First-principles data

NiCp(NO) adsorbed on Si-terminated NiSi2(111) precovered with 7.8 H per nm², 1.15 nm² cell by rev-vdW-DF2 (remark: the layer rearranges into a higher form than its reference, and a lower one may exist) -> Ni-N bond length within the adsorbate 1.87 Å, N-O bond length within the adsorbate 1.51 Å